rev-vdW-DF2 run on CH3C(C)CC(CH)CH3 adsorbate on Ru(10-11) finished: d(C_ads–Ru_surf), shortest = 2.04 Å, maximum C–C bond distance in the adsorbate = 1.51 Å